Simulation summary

When Sn2PbNi2O8 (space group No. 166) is calculated with PBE+U, the maximum site-projected spin moment is 1.800 Bohr magnetons.
We ran MACE-MPA-0 (machine-learned potential) on HfSi3C4 (space group No. 156) and found that its heat of formation is -0.07 eV atom⁻¹.
We ran PW91 on SnZrHf2Se8 (space group No. 121) and found that its calculated Eg^dir is 0.760 eV.
When Ru2B3 (space group No. 194) (+2% biaxial strain in the (10-10) plane, other dimensions held) is calculated with DFT (r2SCAN), the N(E) within ~0.2 eV of EF is 0.212 states/eV per atom, the strain energy is 18.30 meV/atom and the average in-plane normal stress (+ tensile, − compressive) is 15.01 GPa.
We ran DFT (PBEsol) on VHfN2 (space group No. 123) (-3.6% uniaxial strain along [100]) (remark: not the ground state) and found that its magnetization M is 0.29 μB per atom.
When Hf2Ni3Si4 (space group Cmce) (+1% biaxial strain in the (001) plane) is calculated with optB88-vdW, the N(E) within ~0.4 eV of EF is 0.417 states/eV per atom, the strain energy is 2.672 meV/atom and the average in-plane normal stress (+ tensile, − compressive) is 2.907 GPa.
When hexagonal Ge2Sb2Te5 (space group No. 164) (-1% uniaxial strain along [1-100]) is calculated with DFT (LDA), the calculated VBM–CBM gap is 0.20 eV. Experiment gives unstrained Ge2Sb2Te5 (hexagonal, P-3m1) an optical gap of 0.5 eV.
When PbTi2Ba3O9 (space group No. 65) is calculated with MACE-MPA-0 (machine-learned potential) (remark: without LO-TO splitting), the maximum zone-center phonon frequency (no LO-TO splitting) is 687 cm⁻¹.